Relaxed structures from a DFT study of the Al vacancy at the Al core of the 90° Shockley partial in AlAs (F-43m)

They can include metastable forms and reference structures, such as a clean host or a free molecule. Learned potentials proposed many of the starting structures, and made any amorphous part.

The defect in the dipole's cell (Al287As288, charge +2, net moment 1 μB), relaxed in r2SCAN:
575
Lattice="19.6482 -19.728 0.0167 22.0094 19.728 -0.0284 0 0 16.0645" pbc="T T T"
As 10.991 -10.289 0.018
As 20.336 -6.987 0.003
As 27.231 -6.981 0.005
Al 22.656 -6.159 0.001
Al 29.542 -6.197 0.026
Al 8.665 -6.103 0.009
As 22.774 -3.694 -0.003
As 29.608 -3.731 0.019
As 8.64 -3.615 0.004
Al 10.98 -2.734 0.037
Al 13.574 0.541 0.027
As 35.496 2.827 0.001
As 14.188 2.929 -0.003
As 21.136 2.869 -0.01
Al 16.53 3.69 0.013
Al 23.48 3.713 -0.01
As 16.688 6.145 0.015
As 30.645 6.105 0.034
As 9.873 6.239 -0.005
As 23.613 6.173 -0.003
Al 12.16 7.029 0.004
Al 18.998 6.974 0.005
Al 25.951 6.99 0.002
Al 32.989 6.95 -0.001
As 19.054 9.434 0.008
As 12.163 9.459 0.009
As 26.007 9.46 -0.003
Al 14.467 10.239 0.037
Al 21.36 10.277 -0.004
Al 28.339 10.287 0.007
As 21.345 12.743 -0.012
As 28.345 12.768 -0.011
Al 16.738 13.493 -0.003
Al 23.657 13.573 -0.018
As 10.903 -0.246 0.144
Al 30.626 3.623 0.094
As 14.444 12.683 0.079
Al 31.931 -3.01 0.23
As 32.491 -0.603 0.742
As 34.801 -0.613 1.74
As 12.283 -3.665 1.947
As 28.827 -0.466 1.939
As 14.954 -0.379 1.912
Al 24.313 0.43 1.928
Al 39.394 0.433 1.94
Al 6.519 3.783 1.948
As 22.093 19.317 1.929
As 17.02 -16.846 1.997
Al 19.336 -16.017 1.993
As 19.197 -13.559 2.004
As 26.079 -13.505 1.988
Al 14.488 -12.775 2.012
Al 21.507 -12.737 2
As 14.479 -10.291 2.008
As 21.46 -10.276 2.007
As 28.338 -10.235 2.006
Al 16.814 -9.453 2.012
Al 30.654 -9.489 2.021
Al 9.827 -9.434 2.028
Al 23.766 -9.448 2.004
As 30.649 -7.061 2.022
As 16.847 -6.977 2.012
As 23.787 -6.989 2.008
As 9.851 -6.94 2.017
Al 19.186 -6.162 2.01
Al 26.094 -6.171 2.008
Al 12.204 -6.136 1.986
As 5.1 -3.653 2.013
As 19.299 -3.695 2.007
As 26.184 -3.709 2.001
Al 35.167 -3.043 2.014
Al 21.643 -2.864 1.999
Al 28.494 -2.924 2.015
Al 7.434 -2.79 2.015
Al 14.658 -2.839 1.994
As 21.945 -0.409 1.969
As 7.204 -0.315 1.956
Al 4.762 0.45 1.96
Al 17.328 0.421 1.96
As 4.272 2.877 1.975
As 17.685 2.863 1.999
As 24.653 2.877 1.987
Al 34.21 3.573 2.013
Al 20.009 3.7 1.997
Al 27.032 3.676 1.998
Al 13.186 3.763 2.044
As 27.123 6.145 2.004
As 34.155 6.068 1.997
As 13.267 6.206 2.026
As 20.148 6.158 2.008
Al 29.475 6.946 2.045
Al 15.577 6.982 2.025
Al 22.465 6.999 2.005
Al 8.711 7.061 1.969
As 15.61 9.428 2.037
As 29.511 9.434 2.015
As 22.522 9.463 2.004
Al 17.908 10.254 2.015
Al 24.843 10.293 2.002
As 17.885 12.71 2.014
As 24.839 12.763 1.992
Al 20.178 13.553 1.996
Al 27.164 13.6 1.995
As 20.079 16.015 1.977
Al 22.372 16.856 1.966
Al 32.944 -6.291 2.127
As 10.877 3.002 2.051
As 31.763 2.779 2.15
As 32.902 -3.856 2.269
Al 10.671 0.589 2.43
Al 31.069 0.412 2.47
As 3.568 -0.405 3.944
As 38.175 -0.417 3.896
Al 27.665 0.417 3.895
Al 35.78 0.417 3.874
As 20.481 -16.854 4.005
Al 22.774 -16.018 4.004
As 15.695 -13.572 4.016
As 22.646 -13.565 4.013
Al 18.022 -12.743 4.013
Al 24.934 -12.725 4.012
As 10.994 -10.302 4.029
As 17.985 -10.276 4.017
As 24.889 -10.277 4.018
Al 20.308 -9.455 4.017
Al 27.185 -9.464 4.018
Al 13.325 -9.446 4.022
As 13.351 -6.961 4.019
As 20.336 -6.989 4.018
As 27.183 -7.029 4.02
Al 29.5 -6.32 4.027
Al 22.655 -6.162 4.016
Al 8.693 -6.062 4.025
Al 15.696 -6.137 4.024
As 29.489 -3.904 4.008
As 36.311 -3.762 4.042
As 15.789 -3.656 4.03
As 22.763 -3.698 4.01
As 8.727 -3.539 4.02
Al 3.845 -2.865 4
Al 11.193 -2.902 4.009
Al 18.164 -2.862 4.02
Al 25.084 -2.873 4.006
As 18.433 -0.405 4.008
As 25.348 -0.415 3.976
Al 1.213 0.427 3.959
Al 20.814 0.423 3.993
As 28.187 2.837 4.03
As 14.321 2.888 4.017
As 21.15 2.871 4.002
As 35.479 2.856 3.999
As 7.555 3.054 4.005
Al 16.618 3.712 4.022
Al 23.493 3.706 3.997
Al 37.828 3.695 3.973
Al 9.804 3.943 4.011
As 16.712 6.162 4.029
As 23.623 6.17 4.007
As 9.837 6.35 4.005
Al 32.99 6.936 4.013
Al 19.019 6.984 4.018
Al 25.959 6.992 4.009
Al 12.154 7.056 4.019
As 19.059 9.439 4.019
As 12.157 9.486 4.024
As 26.016 9.466 4.007
Al 21.362 10.277 4.012
Al 28.35 10.299 4.016
As 21.339 12.739 4.003
As 28.368 12.789 4.001
Al 16.741 13.509 4.029
Al 23.648 13.566 3.995
As 23.546 16.028 3.978
Al 18.914 16.855 3.975
As 11.957 -0.559 4.08
Al 14.149 0.441 4.053
Al 8.137 0.685 4.054
Al 30.611 3.616 4.146
As 30.64 6.097 4.077
Al 14.474 10.228 4.05
As 14.463 12.661 4.092
Al 31.702 -3.033 4.27
As 31.174 -0.616 4.803
Al 10.457 0.658 5.473
As 28.853 -0.611 5.775
As 34.833 -0.476 5.914
Al 39.359 0.422 5.918
As 10.938 3.008 5.949
As 22.081 19.322 5.939
As 16.994 -16.855 6.014
Al 19.316 -16.027 6.018
As 19.185 -13.568 6.026
As 26.066 -13.504 6.043
Al 14.526 -12.742 6.031
Al 21.496 -12.744 6.028
As 14.5 -10.271 6.031
As 21.451 -10.284 6.029
As 28.333 -10.219 6.039
Al 23.756 -9.457 6.031
Al 30.651 -9.472 6.05
Al 9.827 -9.447 6.037
Al 16.83 -9.444 6.028
As 9.845 -6.954 6.032
As 16.86 -6.972 6.029
As 23.772 -7.001 6.029
Al 19.196 -6.158 6.028
Al 26.08 -6.201 6.033
As 5.045 -3.696 6.008
As 19.31 -3.692 6.028
As 26.146 -3.749 6.025
Al 28.459 -3.031 6.006
Al 21.65 -2.862 6.023
Al 35.147 -2.939 6.032
Al 7.362 -2.835 5.995
As 6.934 -0.389 5.953
As 21.924 -0.405 6.02
Al 4.604 0.429 5.993
Al 24.275 0.44 6.001
As 4.231 2.874 6.011
As 17.721 2.867 6.031
As 24.63 2.885 6.018
Al 20.039 3.702 6.022
Al 26.998 3.695 6.015
Al 34.291 3.684 6.044
Al 6.475 3.782 6.035
Al 13.232 3.778 5.992
As 34.205 6.146 6.019
As 13.28 6.215 6.013
As 20.157 6.161 6.025
As 27.111 6.158 6.025
Al 15.59 6.994 6.036
Al 22.473 6.993 6.018
Al 8.694 7.079 6.022
As 29.504 9.441 6.03
As 22.519 9.455 6.018
Al 17.916 10.249 6.028
Al 24.838 10.276 6.015
As 17.894 12.699 6.026
As 24.819 12.742 6.004
Al 20.179 13.559 6.009
Al 27.14 13.566 6.001
As 20.072 16.023 5.987
Al 22.364 16.86 5.982
As 30.648 -7.038 6.055
Al 32.954 -6.282 6.111
Al 12.198 -6.144 6.051
As 12.266 -3.665 6.081
Al 14.658 -2.842 6.072
Al 17.382 0.422 6.08
Al 29.461 6.962 6.061
As 15.613 9.436 6.057
As 32.923 -3.843 6.194
As 15.014 -0.383 6.176
As 31.948 2.831 6.169
Al 32.608 0.455 6.478
As 10.286 -0.425 7.682
As 25.502 -0.408 7.949
Al 27.902 0.422 7.911
Al 35.999 0.394 7.877
As 20.474 -16.858 8.032
Al 22.768 -16.022 8.045
As 15.696 -13.569 8.043
As 22.651 -13.563 8.04
Al 18.022 -12.741 8.039
As 10.992 -10.297 8.05
As 17.985 -10.275 8.039
As 24.907 -10.253 8.045
Al 13.327 -9.458 8.047
Al 20.307 -9.452 8.039
As 13.365 -6.98 8.05
As 20.337 -6.986 8.039
As 27.229 -6.977 8.046
Al 8.621 -6.163 8.035
Al 15.708 -6.158 8.049
Al 22.656 -6.157 8.038
As 36.304 -3.785 8.021
As 8.542 -3.696 8.018
As 22.773 -3.69 8.032
As 29.609 -3.731 8.05
Al 3.844 -2.873 8.022
Al 18.18 -2.875 8.049
Al 25.097 -2.858 8.027
Al 10.861 -2.846 7.965
As 3.553 -0.413 8.04
As 38.318 -0.429 7.962
Al 1.186 0.419 8.01
Al 7.974 0.426 8.005
Al 20.814 0.423 8.045
As 35.497 2.825 8.035
As 7.64 2.881 7.99
As 21.145 2.871 8.042
As 28.217 2.858 8.002
As 14.334 3.031 8.03
Al 23.486 3.711 8.032
Al 37.828 3.698 8.012
Al 9.861 3.83 7.969
Al 16.652 3.756 8.034
As 16.729 6.196 8.044
As 23.612 6.168 8.033
As 9.849 6.258 8.002
Al 32.989 6.944 8.03
Al 12.154 7.028 8.02
Al 19.034 7.002 8.035
Al 25.948 6.979 8.036
As 25.994 9.444 8.029
As 12.158 9.458 8.027
As 19.064 9.454 8.039
Al 21.368 10.283 8.027
Al 28.325 10.258 8.038
As 21.338 12.745 8.02
As 28.309 12.729 8.016
Al 16.739 13.495 8.029
Al 23.647 13.566 8.012
As 23.543 16.028 7.994
Al 18.917 16.834 8.003
Al 24.937 -12.705 8.053
Al 27.207 -9.428 8.052
Al 29.542 -6.197 8.058
As 15.817 -3.687 8.063
As 18.465 -0.422 8.092
Al 30.625 3.62 8.126
As 30.643 6.101 8.066
Al 14.465 10.241 8.065
As 14.443 12.685 8.108
Al 13.988 0.641 8.181
Al 31.933 -3.01 8.262
As 32.495 -0.603 8.773
Al 11.413 0.665 9.517
As 34.804 -0.615 9.773
As 17.015 -16.85 10.04
Al 19.329 -16.02 10.044
As 19.194 -13.563 10.045
As 26.095 -13.555 10.041
Al 21.503 -12.738 10.048
As 21.46 -10.278 10.045
As 28.344 -10.266 10.047
As 23.788 -6.987 10.045
As 9.84 -6.95 10.041
Al 26.095 -6.17 10.049
Al 12.174 -6.079 10.018
As 5.045 -3.695 10.036
As 26.187 -3.709 10.036
As 12.201 -3.571 9.966
Al 35.168 -3.046 10.048
Al 7.365 -2.853 10.046
Al 21.65 -2.865 10.041
Al 28.497 -2.926 10.049
Al 14.614 -2.836 10.036
As 28.83 -0.467 9.969
As 21.961 -0.411 10.031
Al 24.323 0.43 9.973
Al 39.391 0.43 9.991
As 4.29 2.866 10.024
As 24.653 2.877 10.031
As 10.969 3.025 9.964
Al 34.209 3.572 10.047
Al 6.566 3.72 10.018
Al 20.006 3.698 10.049
Al 27.032 3.675 10.035
Al 13.227 3.866 10.033
As 27.121 6.142 10.04
As 34.153 6.066 10.031
As 20.145 6.156 10.046
As 13.289 6.285 10.044
Al 8.725 7.023 10.029
Al 22.461 6.993 10.041
As 29.508 9.427 10.048
As 22.513 9.455 10.038
Al 17.918 10.268 10.049
Al 24.833 10.277 10.035
As 17.888 12.72 10.048
As 24.816 12.744 10.024
Al 20.181 13.557 10.032
Al 27.138 13.566 10.024
As 20.078 16.017 10.014
Al 22.37 16.854 10.008
As 22.09 19.314 10.002
Al 14.486 -12.78 10.052
As 14.48 -10.297 10.057
Al 16.816 -9.462 10.05
Al 30.654 -9.498 10.051
Al 9.826 -9.441 10.058
Al 23.764 -9.446 10.051
As 30.649 -7.068 10.051
As 16.854 -6.989 10.058
Al 19.191 -6.168 10.051
As 19.31 -3.703 10.058
As 7.101 -0.391 10.117
Al 4.708 0.426 10.056
Al 17.309 0.427 10.092
As 17.677 2.867 10.061
Al 29.474 6.942 10.078
Al 15.602 7.016 10.053
As 15.619 9.454 10.068
Al 32.943 -6.294 10.16
As 14.901 -0.378 10.194
As 31.762 2.779 10.183
As 32.903 -3.859 10.301
Al 31.072 0.411 10.5
As 11.048 -0.233 11.779
As 38.166 -0.421 11.937
Al 27.676 0.417 11.929
Al 35.774 0.415 11.91
As 20.501 -16.855 12.047
Al 22.801 -16.027 12.049
As 13.33 -6.92 12.044
Al 8.669 -6.098 12.049
As 29.491 -3.909 12.04
As 22.772 -3.702 12.046
As 8.664 -3.605 12.029
Al 3.854 -2.876 12.049
Al 25.09 -2.872 12.041
Al 11.024 -2.721 11.97
As 25.364 -0.416 12.012
Al 1.229 0.426 12.031
Al 20.81 0.421 12.049
Al 8.441 0.535 12.016
As 7.735 2.906 12.004
As 35.474 2.854 12.034
Al 23.483 3.703 12.039
Al 37.822 3.691 12.012
As 9.883 6.235 12.023
As 23.615 6.166 12.046
Al 32.99 6.941 12.047
Al 25.952 6.985 12.045
As 26.007 9.456 12.042
Al 21.358 10.272 12.047
Al 28.34 10.285 12.049
As 21.338 12.735 12.039
As 28.347 12.768 12.03
Al 23.647 13.562 12.033
As 23.551 16.024 12.018
Al 18.913 16.853 12.013
As 15.692 -13.577 12.053
As 22.659 -13.572 12.052
Al 18.019 -12.746 12.05
Al 24.955 -12.745 12.052
As 10.99 -10.295 12.064
As 17.986 -10.283 12.053
As 24.898 -10.293 12.052
Al 20.307 -9.459 12.052
Al 27.196 -9.482 12.056
Al 13.313 -9.418 12.052
As 20.341 -6.996 12.053
As 27.188 -7.044 12.054
Al 29.503 -6.327 12.06
Al 22.657 -6.163 12.051
Al 15.687 -6.135 12.055
As 36.31 -3.763 12.077
As 15.765 -3.661 12.06
Al 18.145 -2.87 12.055
As 3.591 -0.416 12.058
As 18.425 -0.414 12.093
Al 13.575 0.542 12.125
As 28.192 2.838 12.064
As 14.203 2.935 12.059
As 21.135 2.869 12.054
Al 16.535 3.698 12.058
Al 9.987 3.794 12.122
As 30.64 6.099 12.112
As 16.691 6.153 12.062
Al 19.001 6.975 12.052
Al 12.158 7.061 12.061
As 19.053 9.433 12.053
As 12.156 9.489 12.057
Al 14.474 10.228 12.087
As 14.463 12.661 12.126
Al 16.74 13.509 12.065
Al 30.613 3.618 12.18
Al 31.704 -3.036 12.303
As 31.177 -0.619 12.834
As 28.859 -0.614 13.808
As 34.826 -0.479 13.947
As 16.997 -16.855 14.047
Al 19.321 -16.027 14.048
As 12.174 -3.541 14.045
Al 28.462 -3.034 14.038
Al 7.427 -2.829 14.042
As 7.245 -0.36 13.999
As 21.947 -0.414 14.048
Al 4.8 0.44 14.021
Al 24.289 0.44 14.032
Al 39.354 0.422 13.955
As 10.95 2.719 14.046
As 4.323 2.871 14.026
Al 6.602 3.716 14.022
Al 27.001 3.698 14.048
Al 8.749 7.023 14.04
As 24.833 12.752 14.04
Al 20.181 13.558 14.045
Al 27.158 13.583 14.039
As 20.077 16.022 14.024
Al 22.372 16.858 14.022
As 22.073 19.317 13.982
As 19.186 -13.569 14.058
As 26.116 -13.556 14.051
Al 14.521 -12.735 14.059
Al 21.498 -12.745 14.055
As 14.495 -10.263 14.051
As 21.453 -10.286 14.06
As 28.351 -10.262 14.064
Al 23.758 -9.458 14.054
Al 30.656 -9.48 14.089
Al 9.828 -9.433 14.073
Al 16.827 -9.444 14.057
As 16.858 -6.977 14.053
As 23.775 -7.003 14.059
As 30.649 -7.045 14.091
As 9.842 -6.938 14.062
Al 32.953 -6.286 14.146
Al 19.194 -6.164 14.056
Al 26.083 -6.203 14.06
Al 12.166 -6.051 14.053
As 26.15 -3.752 14.056
As 5.091 -3.673 14.051
As 19.309 -3.703 14.051
Al 21.649 -2.868 14.052
Al 35.144 -2.941 14.066
Al 14.577 -2.826 14.064
As 14.744 -0.357 14.101
Al 17.208 0.429 14.07
As 17.639 2.86 14.066
As 24.635 2.885 14.05
Al 19.982 3.691 14.057
Al 34.287 3.686 14.077
Al 13.069 3.802 14.055
As 34.203 6.149 14.052
As 13.276 6.233 14.06
As 20.135 6.151 14.06
As 27.113 6.161 14.058
Al 15.578 6.99 14.074
Al 22.457 6.989 14.053
Al 29.462 6.969 14.095
As 15.614 9.434 14.093
As 29.506 9.449 14.065
As 22.516 9.453 14.053
Al 17.914 10.247 14.063
Al 24.839 10.282 14.05
As 17.896 12.697 14.061
As 32.921 -3.847 14.228
As 31.947 2.832 14.202
Al 32.605 0.455 14.512
Al 27.906 0.422 15.943
Al 35.991 0.396 15.907
As 20.499 -16.853 16.047
Al 22.799 -16.023 16.041
Al 24.952 -12.71 16.039
As 13.354 -6.958 16.035
As 15.795 -3.677 16.043
As 3.623 -0.398 16.017
As 18.436 -0.422 16.025
As 25.509 -0.411 15.981
As 38.306 -0.431 15.991
Al 1.228 0.426 16.014
Al 20.793 0.422 16.035
Al 8.384 0.537 15.982
As 7.7 2.915 16.048
As 28.221 2.859 16.033
Al 37.827 3.701 16.039
Al 9.952 3.8 15.953
As 23.57 16.039 16.03
Al 18.915 16.833 16.034
As 15.695 -13.566 16.068
As 22.664 -13.564 16.055
Al 18.021 -12.738 16.067
As 17.983 -10.272 16.068
As 24.912 -10.257 16.058
Al 20.306 -9.452 16.066
Al 13.323 -9.44 16.059
Al 27.213 -9.433 16.061
Al 15.7 -6.146 16.059
As 36.303 -3.787 16.054
Al 3.881 -2.859 16.058
Al 18.161 -2.876 16.053
Al 25.097 -2.859 16.056
